First-principles data

Task: estimate the r²SCAN result for Sc$_4$BiS$_3$ (I4/mmm, no. 139) (-2% uniaxial strain along [110]).
Answer: density of electronic states g(E) within roughly 0.2 eV on either side of the Fermi level 0.465 states/eV per atom, strain-induced change in total energy 2.713 meV/atom and axial stress under uniaxial loading (tensile positive) -2.103 GPa

Task: estimate the PBEsol result for Zr4C2AsSe (P-6m2).
Answer: density of electronic states g(E) within roughly 0.2 eV on either side of the Fermi level 0.379 states/eV per atom